We ran MACE-MPA-0 (machine-learned potential) on NbVMo2B4 (Amm2) and found that its average volume per atom is 10.4 Å3/atom.
When the (100) BeCd3S4 surface (I-42m) (5.6 Å thick) is calculated with LDA, the calculated Eg^dir is 0.562 eV.
We ran PBEsol on neutral V(Pt) (next to 6 Pt and 6 Rh) in Rh3Pt5 (I4/mmm) (in the rhodium-rich limit, using a cell of 32 atoms) and found that its defect formation energy is 1.42 eV.
We ran PBEsol on a neutral F interstitial in PbCd2Se3 (C2/c) (36-atom cell, from the pure elements) (remark: doubtful) and found that its defect formation energy is -1.78 eV.
We ran EAM (force field) on the (110) Ti5Mo surface (P-1) (7.9 Å thick) and found that its surface energy σ is 1.60 J m⁻².
When S(Se) in ordered Cd0.5Hg0.5C2N2Se2 (P1) (1 out of 8) is calculated with r2SCAN+rVV10, the calculated widest band gap in the vicinity of the Fermi level is 2.585 eV and the calculated energy gap between occupied and unoccupied states is 2.585 eV.
When Ag3AuHg2O8 (P-1) is calculated with MACE-MPA-0 (machine-learned potential), the incompressibility is 81 GPa.
When the (100) MgPt2In surface (I4/mmm) (8.3 Å thick) is calculated with r2SCAN (remark: doubtful), the near-Fermi-level density of states (DOS, window half-width ≈ 0.2 eV) is 0.393 states/eV per atom.
When neutral Pd(Br) in K5PdO2Br (P4/mmm) (36-atom host supercell, chemical potentials taken from the elemental phases) is calculated with PBEsol, the defect formation energy is 4.48 eV.
We ran PET-OMat-S (machine-learned potential) on Cd(Mg) (10-fold site) in Mg5YPt (Cmcm) (1 out of 30) and found that its substitutional energy is -0.29 eV.
When SnGeO3 (P2_1/c) is calculated with LDA, the mh* (harmonic average over directions) is 1.237 m₀.
When the (11-20) Co3AgCu2 surface (P3m1) (5.1 Å thick) is calculated with EAM (force field), the surface energy σ is 1.66 J m⁻².
We ran PBEsol on Co (P6/mmm) and found that its near-Fermi-level density of states (DOS, window half-width ≈ 0.2 eV) is 0.720 states/eV per atom, its Fermi velocity averaged over the Fermi surface is 3.543 10⁵ m/s, its spin polarization ratio near the Fermi energy is -51.94 % and its highest spin moment of any atom is 1.703 Bohr magnetons. As measured, Co (phase not stated) has an ordered moment of 1.71 μB (for Co, net of 3d and 4s parts, neutron diffraction).
When Sb(Sn) (next to 3 S and 3 Se) in NbSn4S8Se2 (P-3m1) (1 out of 16) is calculated with SG4 (remark: doubtful: it includes the strain energy of another functional's geometry), the substitutional energy is 0.87 eV.
We ran PET-OMAD-S (machine-learned potential) on Ga(Si) (3-fold site) in La2CuSi2 (C2/m) (1 out of 12) and found that its substitutional energy is 0.40 eV.
We ran PBEsol on Zn(Sn) in SnCo3Ge2 (P6/mmm) (1 out of 6) and found that its near-Fermi-level density of states (DOS, window half-width ≈ 0.4 eV) is 0.740 states/eV per atom.
We ran rVV10 on Nb2Mo2O11 (R-3m) (remark: doubtful) and found that its mh* (harmonic average over directions) is 2.266 m₀.
When the (100) surface of Zr3Ta2C5 (C2/m) (14.0 Å film) is calculated with PBEsol, the surface energy σ is 4.38 J m⁻².
We ran MACE-MPA-0 (machine-learned potential) on Na substituting for K in KNbO3 (P4mm) (1 in 8) and found that its substitutional energy is 0.17 eV.
When In(Ni) in A15 V3Ni (1 out of 8) is calculated with PET-OMat-S (machine-learned potential), the substitutional energy is 1.65 eV.
When the (100) Sr2CuCrO3S surface (P4/nmm) (9.7 Å thick) is calculated with r2SCAN, the calculated energy band gap is 1.18 eV.
We ran BEEF-vdW on Pd(Cu) in Hf3Cu2Al7 (C2/m) (1 out of 6) and found that its near-Fermi-level density of states (DOS, window half-width ≈ 0.4 eV) is 0.336 states/eV per atom.
We ran HSEsol on the (11-20) ordered Mg0.25Zn0.75S0.25Se0.75 surface (P3m1) (9.9 Å thick) and found that its VBM depth below vacuum is 6.58 eV.
When the (010) Ga4BNP4 surface (Cm) (3.6 Å thick) is calculated with HSE06, the VBM depth below vacuum is 6.03 eV.